Q: What does r2SCAN+D3(BJ)-ATM give for Zn replacing Ga (site 4 of 4) in Al3Ga4N7 (space group Cm) (1 out of 8)?
A: The substitution energy is 2.76 eV.

Task: estimate the HSE06 result for Pt replacing Ir (4-fold site) in Ir5TiMg2B2 (space group P4/mbm) (1 out of 20) (remark: doubtful).
Answer: substitution energy 0.15 eV